stannite copper zinc germanium sulfide
functional: MGGAC
calculated largest gap near E$_{F}$: 1.155 eV
calculated gap between the highest occupied and lowest unoccupied levels: 1.155 eV
experiment: band gap = 2.25 eV (stannite, 300 K, direct)